Calculated properties

r2SCAN gives AlF₆LiMg in #150 a formation energy from the elements of -3.7 eV/atom.

r²SCAN+rVV10 gives 4H-tin(IV) selenide a formation energy from the elements of -0.4 eV/atom. Experiment gives SnSe2 (P-3m1) a formation enthalpy of -121.34 kJ/mol.

r²SCAN+rVV10 predicts that AsInS in #11 has a formation energy from the elements of -0.5 eV/atom.

r2SCAN predicts that beta-Li2SO4 in P21/c has a formation energy from the elements of -2.0 eV/atom. When Li2SO4 (P21/c) is measured, the formation enthalpy is -1436.4 kJ/mol, or -2.1268 eV/atom (298.15 K, solution calorimetry).

r2SCAN predicts that aluminum orthovanadate in #20 has a formation energy from the elements of -2.8 eV/atom.